Calculated properties

| compound | symmetry | theory | remark | enthalpy of mixing ΔH_mix from the Cm end members Cd₄Hg₂S₃Te₃ and Cd₄Zn₂S₃Te₃ [meV per atom] |
|---|---|---|---|---|
| HgZnCd₄S₃Te₃ | Cm | mBEEF | doubtful: it includes the strain energy of another functional's geometry | -4.373 |